Simulation summary

## a-InGaZnO4 obtained at a quenching rate of 3 K ps⁻¹, O atom (bonded to 1 In, 1 Ga and 2 Zn; to 1 In and 2 Zn without the defect; 3.60 Å from the defect) at interstitial H (charge +1; as a hydroxyl; nearest metals Ga at 2.3 Å, Ga at 2.7 Å, In at 2.8 Å, Zn at 2.9 Å and In at 3.0 Å)
r2SCAN meta-GGA results
remark: not checked against measurements; a learned potential made the glass; includes a lasting rearrangement of the glass; without the cell's charged background, about 0.2 eV higher per unit of positive charge; with the core hole its sign may differ
initial-state O 1s core-level binding energy shift relative to the O average in the defect-free film: 0.30 eV
change in the atom's initial-state O 1s binding energy on introducing the defect: 1.23 eV